TeO2 on WSe2 was studied in r2SCAN+rVV10 with HSE06 band edges, where its conduction band offset E_c(TeO2) − E_c(WSe2) equals 0.542 eV.
amorphous BGaO3 on GaN was studied in r2SCAN with hybrid band edges (remark: a learned potential made the glass; this method failed a lab check: barrier for electrons), where its electron barrier height equals 2.192 eV.
Within r2SCAN+rVV10 with HSE06 band edges, the NiAs (10-10) [P6_3/mmc]/InP (110) [F-43m] interface (remark: this method failed a lab check: a barrier's change between two metals on one substrate) is found to have a Schottky barrier to the conduction band of 0.39 eV and a Schottky barrier to the valence band of 0.99 eV.
the Al2O3/crystalline Ti3WN4 interface, interfacial oxygen 4.5 nm⁻² was studied in r2SCAN with HSE06 band edges (remark: a learned potential made the glass; doubtful), where its Schottky barrier to the valence band equals 3.072 eV.
Within r2SCAN with HSE06 band edges, a Hf2Cu contact to Ge (110) (remark: this method failed its lab check) is found to have a Schottky barrier to the conduction band of 0.39 eV and a Schottky barrier to the valence band of 0.26 eV.
CsPbCl3 (100) [Pm-3m]/SnO (001) [P4/nmm] was studied in r2SCAN+rVV10, where its work of separation W_sep equals 0.24 J/m², its shortest film–substrate distance equals 3.92 Å and its interfacial dipole shift equals -0.26 eV.
Within r2SCAN+rVV10 with HSE06 band edges, MnO (100) [Fm-3m] on a Cu2MgSiS4 (110) [Pmn2_1] substrate is found to have a valence band offset E_v(MnO) − E_v(Cu2MgSiS4) of -0.04 eV and a conduction band offset E_c(MnO) − E_c(Cu2MgSiS4) of -0.14 eV.
interfacial Li_i in Si0.5Ge0.5/Ge(001) (1.55×10¹⁴ per cm²) was studied in DFT-HSE06 (remark: the alloy is an ordered stand-in), where its interstitial energy in the germanium interior with respect to the main interface site equals 0.06 eV, its E(interstitial at interface) − E(main interface site) equals 0.00 eV and its energy of the interstitial configuration in the interior of the Si0.5Ge0.5 layer, measured from the primary interface site equals -0.10 eV.
TiAl(101) on WO3(001) (monoclinic tungsten trioxide structure) was studied in r2SCAN+rVV10 with HSE06 band edges, where its Schottky barrier to the conduction band equals -0.08 eV.
La2O3 (0001) [P-3m1]/AlAs (111)A [F-43m] was studied in r2SCAN+rVV10, where its work of separation W_sep equals 1.96 J/m², its shortest film–substrate distance equals 1.83 Å and its interfacial dipole shift equals -1.97 eV.
Within r2SCAN+rVV10 with HSE06 band edges, HfO2 (100) [P4_2/nmc] on a CaSb2O6 (10-12) [P-31m] substrate is found to have a valence band offset E_v(HfO2) − E_v(CaSb2O6) of 0.63 eV and a conduction band offset E_c(HfO2) − E_c(CaSb2O6) of 2.13 eV.
the P0.9Hf0.1O2.45/GaN interface was studied in DFT-r2SCAN (remark: a learned potential made the glass), where its gate dielectric density equals 2.386 g cm⁻³ and its optical dielectric constant of the insulator equals 2.108.
Ca5P3O12F (10-11) [P6_3/m]/SnS (100) [Pnma] was studied in r2SCAN+rVV10, where its work of separation W_sep equals 0.38 J/m², its shortest film–substrate distance equals 2.24 Å and its interfacial dipole shift equals -0.43 eV.
Within DFT-r2SCAN, a Pt2Ga3 contact to InP (001) is found to have an interfacial energy σ of 0.80 J/m².
the Al0.5Si0.5O1.07N0.46/Ga2AsP interface was studied in DFT-r2SCAN (remark: a learned potential made the glass; this method failed its lab check), where its gate dielectric density equals 2.552 g cm⁻³ and its optical dielectric constant of the insulator equals 2.743.
Within r2SCAN+rVV10, PrH2 (110) [Fm-3m]/Zr3GeO8 (101) [I-42m] is found to have a shortest film–substrate distance of 2.02 Å and an interfacial dipole shift of -0.60 eV.
Within DFT-r2SCAN, the ZrO2/crystalline Nb3TiN4 interface, interfacial oxygen 4.5 nm⁻² (remark: a learned potential made the glass) is found to have a metal work function after separation from the dielectric of 6.339 eV.
Measurements on Au on ZrO2 find a Schottky barrier for electrons of 3.5 eV (ALD film on (100) Si, internal photoemission). Au (001)/ZrO2 (210) (polar orthorhombic hafnia type) was studied in r2SCAN+rVV10 with HSE06 band edges, where its Schottky barrier to the conduction band equals 2.63 eV.
Within DFT-r2SCAN, amorphous Tb0.9Ta0.1O1.37N0.15 on GaN (remark: a learned potential made the glass) is found to have a gate dielectric density of 7.969 g cm⁻³ and an optical dielectric constant of the insulator of 4.113.
CeO2 (110) [Fm-3m] on a Sr2PdO3 (001) [Immm] substrate was studied in r2SCAN+rVV10 with HSE06 band edges, where its valence band offset E_v(CeO2) − E_v(Sr2PdO3) equals -0.84 eV and its conduction band offset E_c(CeO2) − E_c(Sr2PdO3) equals 0.60 eV.
Mo3B2 (201) [P4/mbm]/GeTe (110) [Fm-3m] was studied in r2SCAN+rVV10 (remark: this method failed a lab check: work of separation), where its work of separation W_sep equals 2.29 J/m².
Within r2SCAN+rVV10, RuAl (110)/C-terminated ζ-Fe2N-structured W2C (110) is found to have a work of separation W_sep of 3.80 J/m², a work of adhesion (lesser of the work of separation and twice the metal surface energy) of 3.80 J/m², a wetting angle θ of 66 degrees and an interfacial distance of 1.79 Å.
Pd (111) [Fm-3m]/ZrMo2 (111) [Fd-3m] was studied in r2SCAN+rVV10, where its work of separation W_sep equals 5.21 J/m², its shortest film–substrate distance equals 2.66 Å and its contact potential difference (CPD) equals 0.66 eV.
Within r2SCAN+rVV10, 1L ZrS2 contacted by Al (110) is found to have an unrelaxed separation energy per unit area of 0.942 J/m², an interlayer distance of 2.325 Å, a contact work function of 4.045 eV and a vacuum level shift on adding the 2D layer of 1.173 eV.